Calculated properties

crystal & symmetry & system & method & remark & result \\
\hline
ferroelectric lithium tantalate & R3c & Nb_Ta defect & DD-RSH-CAM & less sure for a partly filled d or f shell & transition level above valence band (0/-1) 5.51 eV; transition level below conduction band (0/-1) 1.03 eV; transition level above valence band (-1/-2) 6.01 eV; transition level below conduction band (-1/-2) 0.53 eV \\
α-cristobalite SiO₂(101) surface with 4.9 single silanol groups per nm² & - & C atom (in C3H9O3Si; bonded to 3 H and Si; one of 2 alike) of the adsorbed product of the step O-SiMe3* + O3 → O-SiMe2(CH2-OOOH)* (earlier: SiMe3(NMe2) binds at O-H and loses NMe2 as HNMe2), coverage 0.61 per nm² & r²SCAN ΔSCF on r²SCAN+rVV10 geometries & not checked against measurements; the product may have lower forms & core-level C 1s binding-energy shift (relative to C bonded to 3 H and Si in gaseous SiMe3(NMe2)) 0.02 eV \\
rutile tin dioxide & - & Sc_Sn defect, charge 0, spin 1/2, about Cs symmetry, nucleus: Sn with 6 O at 2.00 to 2.16 Å, 2.16 Å from the atom with the most spin & DFT-HSE06 & the isotropic part lacks core polarization & isotropic ¹¹⁹Sn hyperfine coupling a 118 MHz; axial ¹¹⁹Sn hyperfine coupling b (A∥ = a + 2b) 4.79 MHz \\
amorphous In-Ga-Zn oxide (In:Ga:Zn = 3:2:1) & - & In atom (bonded to 5 O; to 6 O without the defect; 2.33 Å from the defect) at an O vacancy holding two H (charge +2; as one H on metal and a hydroxyl; the missing O was bonded to 2 In and 2 Ga; nearest metals Ga at 1.7 Å, In at 2.3 Å, In at 2.4 Å, Ga at 2.6 Å and In at 3.5 Å) & HSE06 on r²SCAN geometries & such values missed their lab check, which had only other elements; a learned potential made the glass & quadrupole coupling C_Q of ¹¹⁵In -222 MHz \\
Pca2₁ HfO₂ with 6.25% La on cation sites, compensated by vacancies on 1.56% of O sites & - & (001) film at 0% biaxial strain, one quasi-random Hf30La2O63 cell & DFT (LDA) & not checked against measurements & lattice constant a 5.211 Å; lattice constant b 5.003 Å; lattice constant c 5.043 Å \\
gas-phase reaction WCl4 + NH3 → WCl3(NH2) + HCl & - & - & PBE0-D3(BJ) & not checked against measurements & reaction entropy at 298 K and 1 bar 10 J/(mol K) \\
(101) facet of anatase TiO₂, fluorinated with 10.3 F per nm² & - & reaction Ti* + 4 F* + 3 SiI4(g) → Ti vacancy + TiFI3(g) + 3 SiFI3(g) at a top Ti atom (originally bonded to 4 O and 2 F), 1.16 nm² cell & HSE06-D3(BJ)//r²SCAN+rVV10 & r2SCAN+rVV10 missed its lab check on which materials etch & overall reaction energy per atom removed 3.16 eV \\
cubic rhodium (Rh) & Fm3̄m & decohesion at a (111) layer of interstitial helium atoms, 4.0 He per nm² or 1 per 4 primitive cells of the plane, neutral cell, cut between atomic planes 2.19 Å apart & DFT-r2SCAN & not checked against measurements; r2SCAN probably overstates the clean faces' magnetism & change in the rigid work of separation per He atom (from the pure crystal's) -3.37 eV; peak traction (in rigid separation) 16.9 GPa; relative change in the peak traction (from the pure crystal's) -51.1 % \\